We ran r2SCAN+rVV10 on polar orthorhombic (Pca21) ZrO2 with Gd on 12.5% of the cation sites and compensating vacancies on 3.12% of the O sites (clamped to the polar phase's (111) plane at +2% biaxial strain, in its own lowest orientation, one quasi-random Zr28Gd4O62 cell) (remark: the best-oriented polar phase is strongly distorted) and found that its Bader charge of Gd (average) is 2.22 e, its Bader charge of Zr (average) is 2.68 e and its Bader charge of O (average) is -1.35 e.